Simulation summary

Q: What does r2SCAN give for dissolved Ni in palladium silicide (Pd2Si) in #189 (rich limits set by the pure elements or spontaneous vacancies, ignoring other compounds) (remark: this method missed its lab check)?
A: The activation energy for Pd-vacancy-mediated diffusion at equilibrium under Pd-rich conditions, referenced to the most stable site is 3.07 eV and the activation energy for Pd-vacancy-mediated diffusion at equilibrium under Si-rich conditions, referenced to the most stable site is 1.62 eV.